Calculated properties

MgO (Fm-3m), interstitial H next to interstitial H, charge -1, spin 1/2, about D2h symmetry, nucleus: Mg with 6 O at 2.05 to 2.12 Å, 3.88 Å from the atom with the most spin, mean of 4 alike; DD-PBE0 on HSE06 geometries (remark: this charge is never the stable one; the isotropic part lacks core polarization); isotropic hyperfine constant a(²⁵Mg) -0.44 MHz; ²⁵Mg axial hyperfine parameter b (A∥ = a + 2b) -0.09 MHz
α-quartz SiO2, substitutional Mg impurity at the Si site, charge -1, spin 1/2, about C1 symmetry, nucleus: Mg with 4 O at 1.84 to 2.01 Å, part of the defect, 2.01 Å from the atom with the most spin; PBEsol on HSE06 geometries (remark: HSE06, which gave the structure, may spread the hole too far; the isotropic part lacks core polarization); isotropic hyperfine constant a(²⁵Mg) 3.35 MHz; ²⁵Mg axial hyperfine parameter b (A∥ = a + 2b) -0.09 MHz